First-principles data

* RhMnCaP2 (space group I-4m2): DFT (LDA) average volume per atom 14.6 A^3/atom